Simulation summary

alpha-quartz silica, Pd dopant on a Si site (PdSi), total spin moment of 1 μB in the -1 charge state and 0 μB in the -2 charge state, with a metastable structure in the -1 charge state | r2SCAN (remark: a lower state was found) | ΔQ (-1/-2): 3.81 amu^½ Å | largest atom displacement on changing charge state, -1/-2: 0.37 Å
ZnO (zinc oxide), defect pair of a vacant Zn site and a N dopant on an O site (VZn–NO), charge 0, spin 1/2, about C1 symmetry, nucleus: Zn with 4 O at 1.93 to 2.07 Å, 2.9 Å from the atom with the most spin | r2SCAN on HSE06 geometries (remark: this charge is never the stable one; the isotropic part lacks core polarization) | isotropic part of the zinc-67 hyperfine coupling: 1.85 MHz | ⁶⁷Zn anisotropic hyperfine constant b (A∥ = a + 2b): 0.59 MHz
(10-10) surface of AlN with one NH2 group bonded to each outermost aluminum and one hydrogen atom to each outermost nitrogen, band of the N-H stretch of hydrogen-bonded NH bonded to Al and Hf (one mode per cell) at the reacting site after the step N-H* + HfCl4 → N-HfCl3* + HCl, in-plane cell area of 0.9 nm² | HSE06-D3(BJ) (remark: the product may have lower forms) | ω_harm: 3261 cm⁻¹
N_O in amorphous In-Ga-Zn-O (In:Ga:Zn = 3:1:1), oxygen site, original nearest neighbors: Ga 1.83 Å, In 2.07 Å, In 2.20 Å | HSE06 (relaxed in HSE06) (remark: a learned potential made the glass; not checked against measurements, and a related check on crystals missed; one site in one model) | (0/+) level's depth below the conduction band minimum: 0.63 eV | (-/0) level's depth below the conduction band minimum: 0.20 eV | (-/+) level relative to the valence band maximum: 1.82 eV | (0/+) level relative to the valence band maximum: 1.61 eV | (-/0) level relative to the valence band maximum: 2.03 eV
reduced-density amorphous InGaZnO4 (ρ = 5.53 g cm⁻³), O atom (bonded to 2 In and 1 Zn at 1.87 to 2.08 Å), no defects, quench #6 | LAK on r2SCAN geometries (remark: such values missed their lab check; a learned potential made the glass) | oxygen-17 quadrupolar coupling C_Q: 4.05 MHz
layered hexagonal Al0.67Sc0.33N, held flat, with Si substituted on 18.8% of cation sites and 6.25% of cation sites left vacant for charge compensation, σ = 0, single SQS configuration, Al20Sc16Si9N48 | PBEsol (remark: not checked against measurements) | unit-cell parameter a: 3.394 Å | c-axis lattice constant: 4.291 Å
SiCl4 adsorbed on fluorinated bixbyite Y2O3(111), with 3.1 bridging F per nm², coverage 0.52 per nm², intact | HSE06-D3//r2SCAN+rVV10 (remark: not checked against measurements; at best metastable, as a reacted form is lower in r2SCAN+rVV10) | adsorption energy (negative if bound): -1.93 eV
polar orthorhombic (Pca21) HfO2 with La on 6.25% of the cation sites and Ta on 6.25% of the cation sites, (001) film at -2% biaxial strain, one quasi-random Hf28La2Ta2O64 cell, single domain, axis 1 the long one and 3 along the polarization as counted from fluorite | r2SCAN (remark: not checked against measurements) | C44: 95 GPa | C55: 96 GPa | C66: 143 GPa
gaseous PtCp(OH), name: (cyclopentadienyl)(hydroxo)platinum | ωB97M-V//ωB97X-D3(BJ) (remark: not checked against measurements) | vertical ionization potential: 8.11 eV | adiabatic ionization potential: 7.34 eV | electron affinity (vertical): 0.91 eV | adiabatic electron affinity (rearranged anion): 1.61 eV
gaseous Ir(C4H6), name: (butadiene)iridium | CCSD(T)//ωB97X-D3(BJ) (remark: not checked against measurements) | vertical ionization potential: 6.49 eV | adiabatic ionization potential: 6.27 eV | electron affinity (vertical): 0.56 eV | EA (adiabatic): 1.22 eV | first VDE of the corresponding monoanion: 1.30 eV
the reaction Rh(cod)(Cp)* → Rh(cyclo[CH2CH2CHCHCH2CHCHCH])(Cp)* + H* on Rh(111) precovered with 5.7 NH per nm², 1.57 nm² cell, cod: 1,5-cyclooctadiene | harmonic transition-state theory on r2SCAN+rVV10//rev-vdW-DF2 (remark: the same calculation in rev-vdW-DF2 missed its lab check on clean surfaces' barriers; the slab's lower magnetic state isn't used; may be too fast, as any rise to the separated fragments isn't counted) | 200 °C forward rate constant, log10(k/s⁻¹): 1.9 | 300 °C forward rate constant, log10(k/s⁻¹): 3.8 | 400 °C forward rate constant, log10(k/s⁻¹): 5.2 | log10(reaction probability per collision from the gas) at 300 °C, site blocking by the layer ignored: -3.3
amorphous HfO2 film surface with an areal OH density of 6.7/nm², reaction CF3C2H4SH → C3H4F3S* + H* (by S-H scission), A = 1.19 nm² per cell | optB88-vdW//r2SCAN+rVV10 (remark: r2SCAN+rVV10 missed its lab check on barriers; one patch of a glass that a learned potential made) | activation energy Ea referenced to the adsorbed state: 0.20 eV | apparent barrier (transition state vs. separated reactants): -0.98 eV
gaseous CoF2(OH)⁺, sextet, cation of: difluoro(hydroxo)cobalt | ωB97M-V//ωB97X-D3(BJ) (remark: the quartet is spin-contaminated, so the true gap may differ much; a ground state's spin is unsure) | ΔE_elec (quartet − sextet): 0.12 eV
the reaction cyclo[CH(SiH3)CHCHCHCH]* → (Cp)* + SiH3* on Si/Ti-terminated C54-TiSi2(131) (axes a < b < c) | RPBE//rev-vdW-DF2 (remark: not checked against measurements) | ΔEr (each adsorbed species calculated separately): -1.52 eV
bare W(110), reaction [C2H3O2]* + Hf(OtBu)4 → OtBu* + [C2H3O2]Hf(OtBu)3* (Hf(OtBu)4 = tetrakis(tert-butoxo)hafnium) at a full inhibitor layer of acetic acid (bound by AcOH → C2H3O2* + ½ H2; 7.4 per nm²), less one molecule per cell,, 1.48 nm² cell | optB88-vdW//r2SCAN+rVV10 (remark: not checked against measurements; from a constrained structure, not a true saddle) | apparent barrier (transition state vs. separated reactants): 5.77 eV | activation energy Ea referenced to the adsorbed state: 6.66 eV
a-InGaZnO (In:Ga:Zn = 1:3:2), O atom (of a hydroxyl; neighbours Zn at 1.91 Å (which has 5 O), In at 2.10 Å (5 O); H at 0.981 Å; 0.98 Å from the defect) at interstitial H (charge -1; as a hydroxyl; nearest metals Zn at 2.4 Å, In at 2.7 Å, Ga at 2.7 Å, Zn at 2.7 Å and In at 2.8 Å) | HSE06 ΔSCF on r2SCAN geometries (remark: a learned potential made the glass; metals trap two of the electrons, and in HSE06 such forms are almost never as stable as charge +1; includes a lasting rearrangement of the glass; without the cell's charged background, about 0.2 eV higher per unit of positive charge) | O 1s core-level shift (CLS) from the mean O binding energy in the pristine film: 0.04 eV
SiC (silicon carbide) (P63mc, no. 186), interstitial H atom at the (4,4) 4SSF on (0001), 4H polytype, Zhdanov notation read toward the Si face, charge state +1, relative to its most stable bulk site on the lower-energy side of the polar fault | HSE06 on r2SCAN geometries (VASP) (remark: not checked against measurements; a relaxation didn't converge; uncertain by about 0.01 eV from the potential step across the fault) | relative energy of the site coordinated by 1 C, 0.8 Å from the fault centre towards the cation-terminated face: 0.139 eV | E_site (4.7 Å from the fault midplane toward the anion face, neighbors: 1 C): 0.074 eV
threefold-coordinated Si atom (Si_3≡Si•) near the interface of HfO2/SiO2 on Si(001), 0.6 Å into the Si from interface 4, the lower (001) face of Si against SiO2, total charge 0, reaction: Si-H + H2O → Si-OH + H2 | r2SCAN+rVV10 (remark: one path at one site in one model; an end point may not be fully relaxed; the products have a lower arrangement; not checked against measurements) | reverse reaction barrier: 1.70 eV
pristine (100) surface of TiN, reaction MoO2Br2 → MoO2Br2* (between the inhibitors) at a full inhibitor layer of aniline (bound by aniline → C6H6N* + ½ H2; 4.5 per nm²), 1.78 nm² supercell, gas pressure 10 Pa | transition-state theory on optB88-vdW//r2SCAN+rVV10 (remark: not checked against measurements; from a constrained structure, not a true saddle; the top may be a constrained point on the way into the layer; with estimated vibrations) | lg(k_rev/s⁻¹), T = 400 °C: -6.2 | base-10 logarithm of the reactive sticking coefficient, 400 °C: -8.9
RuAl (ruthenium aluminide) (Pm-3m, no. 221), substitutional Cu on the Ru site at the [001](110) unstable stacking fault | RPBE on r2SCAN geometries (remark: not checked against measurements; the reference site may not be converged; the straight path's top, though a path that relaxes sideways is lower) | E_seg at the site nearest the fault plane, negative for binding: 0.081 eV | segregation energy at the lowest-energy site near the fault (negative = bound): 0.011 eV
Ge:As (Fd-3m, [As] = 8.1×10²⁰ cm⁻³, 1.85% of Ge sites), neutral dopants on a regular lattice, r2SCAN cell of the dopant-free crystal, SOC off, L valley used for the CBM | HSE06 on r2SCAN geometries (remark: not checked against measurements; the band edge that is followed isn't the host's outermost in this method) | theoretical Eg (undoped host): 0.752 eV
PbZrO3 (lead zirconate) (Pbam, no. 55), Sn dopant on a Pb site (SnPb), site 4g, CN = 4 (O), d_avg = 2.50 Å | HSE06 (remark: a charge may not be stable; the carriers may be the host's own) | lowest stable charge state: -2 e
cyclo[CH(SiCl3)CHCHCHCH]* decomposition to adsorbed cyclopentadienyl and SiCl3* over Ni-terminated δ-Ni2Si(100) (indexed with b < a < c) | harmonic transition-state theory on r2SCAN+rVV10//rev-vdW-DF2 (remark: the same calculation in rev-vdW-DF2 missed its lab check on barriers) | 200 °C forward rate constant, log10(k/s⁻¹): -0.6 | 300 °C forward rate constant, log10(k/s⁻¹): 2.0 | 400 °C forward rate constant, log10(k/s⁻¹): 3.8 | log10 kb (s⁻¹ per site, unit coverages) at 300 °C: -6.0 | log10 of the probability of reaction per surface impingement from the gas at 300 °C: 0.0
rock-salt TaC (Fm-3m), r2SCAN structure | r2SCAN | ρ₀λ product (constant mean free path approximation): 6.99 ×10⁻¹⁶ Ω m²
the reactant complex of the gas-phase protolysis WH2Cp2 + CH3OH → WH(CH3O)Cp2 + H2, singlet | ωB97X-D3(BJ) | H–H distance (bond formed in the reaction): 1.91 Å | H–H Mayer bond order (bond formed in the reaction): 0.02
Si(100)(2×1) with 0.5 ML OH and 0.5 ML H paired on each dimer, with OH confined to one side of the row, C atom (bonded to 3 H and In; one of 3 alike) of intact adsorbed InMe3, 0.85 nm⁻² coverage | r2SCAN ΔSCF on r2SCAN+rVV10 geometries (remark: its lab check passed, but had no case like this) | C 1s binding energy (referenced to the vacuum level of the adsorbate-free surface, calibrated to one measured line): 287.50 eV
single chlorine solute atom on a substitutional site 4.6 Å below the (10-10) surface of ruthenium | rev-vdW-DF2 | Δz of Cl from the topmost clean-surface atoms (positive outward): -4.56 Å | Cl offset from the lattice site: 0.52 Å | d_min(Cl–Ru): 2.32 Å | partial charge on Cl from Bader analysis: -0.42 e | Δr_max (host atoms): 0.10 Å
CH2OH* → CHOH* + H* on Mo(110) | r2SCAN+rVV10//rev-vdW-DF2 (remark: not checked against measurements) | ΔEr (each adsorbed species calculated separately): -0.25 eV
fluorinated monoclinic ZrO2(-111), with 18.0 F per nm², etch step HF(g) → F (on 1 Zr) + H (on 1 O) (HF splitting its H-F bond, starting over Zr and O), simulation cell of 1.33 nm² | r2SCAN+rVV10 (remark: the surface is metastable, as it has a lower form; charges from the smooth valence density) | Σq_Bader (gas-derived atoms, TS): 0.04 e
delta-Pd2Al3, cell and coordinates from the r²SCAN meta-GGA | HSE06 | ballistic-limit conductance per cross-sectional area, current crossing the (0001) plane: 0.442 ×10¹⁵ S/m² | ballistic-limit conductance per cross-sectional area, current crossing the (10-10) plane: 0.559 ×10¹⁵ S/m² | ballistic-limit conductance per cross-sectional area, current crossing the (11-20) plane: 0.549 ×10¹⁵ S/m² | ballistic-limit conductance per cross-sectional area, current crossing the (10-11) plane: 0.532 ×10¹⁵ S/m²
Zr-N scission by H3PO4 at an oxidized Zr nitride surface (aqueous, cluster model Zr(OH)3-NHZr(OH)3), 3 additional explicit H₂O, etchant at 1 mol L⁻¹, path starting with binding of the new group at the metal center | PBE0-D3(BJ)/SMD//B3LYP-D4 (remark: this method missed its lab check; no saddle was found, so a constrained structure stands in for it; includes the metal's uptake of water; the metal may hold too few waters; forms with a further bridge, which can be much lower, were left out) | Gibbs free energy change ΔG on going from the separated reactants to the second TS (Zr–N scission) at 25 °C: -117.8 kJ mol⁻¹
the Rh-rich antiphase boundary on (1 1 1) with displacement vector 1/2[1 -1 1] in CsCl-type RhAl | r2SCAN | maximum interstitial hole radius, hole centre to nearest atom centre: 1.74 Å